First-principles data

- tetragonal Pr<sub>2</sub>Pt<sub>2</sub>In (100) surface (space group P4/mbm), 3.9 Å slab: PBEsol+SOC density of states within about 0.2 eV of the Fermi level 3.119 states/eV per atom, largest spin moment on one atom 2.115 μB, largest orbital moment on one atom, in size 1.834 μB